Simulation summary

| compound | space group | theory | result |
|---|---|---|---|
| HgH2SCl2 | Cmc21 | r²SCAN+rVV10 | avg. Bader charge (Hg) 0.85 e; avg. Bader charge (H) 0.14 e; avg. Bader charge (S) -0.02 e; avg. Bader charge (Cl) -0.56 e |
| half-Heusler MnPtSn | - | DFT-r2SCAN | avg. Bader charge (Mn) 0.92 e; avg. Bader charge (Pt) -1.53 e; avg. Bader charge (Sn) 0.60 e |
| ZnSbN | Cm | r²SCAN+rVV10 | avg. Bader charge (Zn) 0.18 e; avg. Bader charge (Sb) -0.16 e; avg. Bader charge (N) -0.02 e |
| La2Pd6Ge3 | P-62m | DFT-r2SCAN | avg. Bader charge (La) 1.63 e; avg. Bader charge (Pd) -0.52 e; avg. Bader charge (Ge) -0.05 e |
| YInF6 (yttrium indium fluoride) | Fm-3m | DFT-r2SCAN | avg. Bader charge (Y) 2.44 e; avg. Bader charge (In) 2.26 e; avg. Bader charge (F) -0.78 e |
| Sn4AsSe6 | Cc | r²SCAN+rVV10 | avg. Bader charge (Sn) 0.94 e; avg. Bader charge (As) 0.40 e; avg. Bader charge (Se) -0.69 e |
| Rb2TlVCl6 (rubidium thallium vanadium chloride) | P21/m | r²SCAN+U+rVV10 | avg. Bader charge (Rb) 0.88 e; avg. Bader charge (Tl) 0.75 e; avg. Bader charge (V) 1.79 e; avg. Bader charge (Cl) -0.72 e |
| La3BiCu2O8 | P4mm | r²SCAN+U | avg. Bader charge (La) 2.11 e; avg. Bader charge (Bi) 1.94 e; avg. Bader charge (Cu) 1.04 e; avg. Bader charge (O) -1.30 e |
| In2S3 | Cc | r²SCAN+rVV10 | avg. Bader charge (In) 1.31 e; avg. Bader charge (S) -0.88 e |
| Sr2NpO5(OH) | P1 | DFT-r2SCAN | avg. Bader charge (Sr) 1.65 e; avg. Bader charge (Np) 2.88 e; avg. Bader charge (O) -1.13 e; avg. Bader charge (H) 0.61 e |
| Ba2Pt3AgIn4 | P-4m2 | DFT-r2SCAN | avg. Bader charge (Ba) 1.32 e; avg. Bader charge (Pt) -1.30 e; avg. Bader charge (Ag) -0.45 e; avg. Bader charge (In) 0.43 e |
| rhombohedral KNbO3 | R3m | DFT-r2SCAN | avg. Bader charge (K) 0.84 e; avg. Bader charge (Nb) 2.85 e; avg. Bader charge (O) -1.23 e |
| BaAgIn3 | I4mm | DFT-r2SCAN | avg. Bader charge (Ba) 1.26 e; avg. Bader charge (Ag) -0.66 e; avg. Bader charge (In) -0.20 e |
| GeV3O9 | Cc | r²SCAN+U | avg. Bader charge (Ge) 2.63 e; avg. Bader charge (V) 2.29 e; avg. Bader charge (O) -1.06 e |
| BaLaAs2Se6 | P21/c | r²SCAN+rVV10 | avg. Bader charge (Ba) 1.46 e; avg. Bader charge (La) 1.84 e; avg. Bader charge (As) 0.60 e; avg. Bader charge (Se) -0.75 e |
| Ta2Ni3Ge (tantalum nickel germanide) | P63/mmc | DFT-r2SCAN | avg. Bader charge (Ta) 0.98 e; avg. Bader charge (Ni) -0.51 e; avg. Bader charge (Ge) -0.43 e |